First-principles data

GGA-PBEsol run on (11-20)-oriented CaCu₂As₂ surface [P-3m1, No. 164], 8.0 Å thick film finished: work function = 4.23 eV
r²SCAN run on Sc2Fe3Al [P63/mmc], (10-10) surface, 12.9 Å film (remark: doubtful) finished: work function = 3.55 eV
SOGGA run on (0 1 0)-oriented ScTeSe surface [Cmcm, No. 63], 14.5 Å thick film finished: work function = 6.02 eV
r²SCAN run on NbCoAl [Pnma], (100) surface, 12.1 Å film finished: work function = 4.26 eV
GGA-PBEsol run on (10-10)-oriented SrMgAl₄ surface [P6/mmm, No. 191], 8.0 Å thick film finished: work function = 4.37 eV
TASK run on (0 1 0)-oriented CrGa₂Sb₂ surface [Ibam, No. 72], 17.5 Å thick film (remark: doubtful) finished: work function = 4.41 eV
GGA-PBEsol run on (1 1 0)-oriented Ta₄W₃Mo₄ surface [C2/m, No. 12], 8.9 Å thick film finished: work function = 4.56 eV
r2SCAN+SOC run on Ti3In [Pm-3m], (111) surface, 7.1 Å film finished: work function = 4.28 eV
HSE12s run on kotulskite (PdTe) [P63/mmc], (11-20) surface, 12.5 Å film finished: work function = 4.88 eV
BLYP run on (0 0 1)-oriented Pd₃PtGe₂ surface [C2/c, No. 15], 7.6 Å thick film finished: work function = 4.19 eV
SCAN+rVV10 run on PdGa₃, (100)-cut slab, approximately 8 Å thick finished: work function = 4.18 eV
GGA-PBEsol run on CaPtAl [P-62m], (10-10) surface, 17.8 Å film finished: work function = 2.80 eV
rVV10 run on (11-20)-oriented LaYSeS surface [R3m, No. 160], 16.1 Å thick film finished: work function = 2.94 eV
mTASK run on AgIn4 [I4/m], (110) surface, 4.9 Å film finished: work function = 4.11 eV
HISS run on (1 0 0)-oriented Pt₄Au surface [I4/m, No. 87], 9.4 Å thick film finished: work function = 5.53 eV
r2SCAN+rVV10 run on (1 1 0)-oriented MgNbRuAl surface [F-43m, No. 216], 4.4 Å thick film finished: work function = 4.22 eV
GGA-PBEsol run on Zr2TaSiC4 [P3m1], (11-20) surface, 5.1 Å film (remark: doubtful: this method may have relaxed the cell to another structure than the given one) finished: work function = 3.61 eV
v2-sregTM run on (0 0 1)-oriented SrCaAg₃ surface [Cmcm, No. 63], 9.3 Å thick film finished: work function = 3.29 eV
GGA-PBEsol run on (1 0 0)-oriented SrIn₈ surface [I4/mmm, No. 139], 4.9 Å thick film finished: work function = 4.17 eV
r²SCAN run on PtAu₃, (11-20)-cut slab, ~7 Å thick ({110} of the parent cubic lattice) finished: work function = 5.01 eV
HSE06 run on (1 1 0)-oriented Hf₄CoAg surface [P4/mmm, No. 123], 6.7 Å thick film (remark: doubtful) finished: work function = 3.99 eV
SOGGA run on TaPtS₂Se₂, Cl_Se (next to 2 Pt and 1 Ta) in a sheet, 6.25% Cl doping finished: work function = 4.76 eV
HSE06 run on (1 0 0)-oriented LaCu₂ surface [I4₁/amd, No. 141], 11.9 Å thick film finished: work function = 3.09 eV
HSE06 run on (1 0 0)-oriented HfAuAg surface [P4/nmm, No. 129], 6.9 Å thick film finished: work function = 3.63 eV